an antiparallel bilayer of MoS2 sliding from AbA BaB to AbA CbC stacking, sites lettered from the bottom, anions in capitals; rev-vdW-DF2 (remark: not checked against measurements; sensitive to the choice of valence shells); interlayer binding energy per unit area in the AbA BaB configuration: 22.61 meV/Å²; barrier height ΔE for sliding out of the AbA BaB registry: 22.66 meV per unit cell; energy barrier per unit area for sliding out of AbA BaB stacking: 2.616 meV/Å²; sliding barrier height (initial stacking AbA CbC): 6.10 meV per unit cell; max. interlayer shear stress (initial stacking AbA BaB): 594 MPa
R-stacked bilayer BN switching from Ab Bc to Ab Ca stacking by interlayer sliding, εxx = εyy = +4%, atomic planes listed from the bottom, A/B/C for anions and a/b/c for cations; rev-vdW-DF2 (remark: not checked against measurements; sensitive to the choice of valence shells); interlayer binding energy per unit area: 19.25 meV/Å²; energy barrier to lateral sliding of the layers: 4.99 meV per unit cell; area-normalized sliding barrier: 0.846 meV/Å²; max. interlayer shear stress: 280 MPa
a parallel bilayer of MoSe2 sliding from AbA BcB to AbA CaC stacking, at +4% biaxial strain, sites lettered from the bottom, anions in capitals; optB86b-vdW (remark: not checked against measurements; sensitive to the choice of valence shells); interlayer binding energy per unit area: 24.63 meV/Å²; energy barrier to lateral sliding of the layers: 20.18 meV per unit cell; area-normalized sliding barrier: 1.989 meV/Å²; max. interlayer shear stress: 510 MPa